compound, system, method, remark, Si 2p BE shift (reference: mean Si⁰ peak position inside the Si layer) [eV]
compressively strained SiO2/Si(001) (1.5% biaxial), Si atom (bonded to 2 O at 1.65 Å and 2 Si at 2.31 to 2.37 Å; 0.7 Å into the amorphous SiO2 from the interface) in a stack, HSE06 ΔSCF, atoms' shifts narrowly missed their lab check; one small model of the interface; the frozen core made Si's shifts 12% too large in test molecules; includes this model's interface dipole, 1.90